DFT results

Task: estimate the PET-OMat-S (machine-learned potential) result for Ni₄AgCuSn₂ in R-3m (+2.4% strain applied along the [1-100] axis).
Answer: energy relative to the unstrained cell -0.124 meV/atom and uniaxial stress, positive in tension -0.125 GPa

Q: What does GGA-PBEsol give for Pb4SSe3 in R-3m (+2% uniaxial strain along [11-20], other dimensions held)?
A: The energy relative to the unstrained cell is 3.007 meV/atom and the uniaxial stress, positive in tension is 1.772 GPa.

Q: What does LDA (VWN) give for orthorhombic indium(II) sulfide in Pnnm (-2.25% (001) biaxial strain) (remark: doubtful: it includes the strain energy of another functional's geometry)?
A: The energy relative to the unstrained cell is -0.296 meV/atom.

Q: What does GGA-PBE give for CuGaAsCl in Cc (-0.75% strain applied along the [010] axis)?
A: The energy relative to the unstrained cell is 0.275 meV/atom and the uniaxial stress, positive in tension is -0.456 GPa.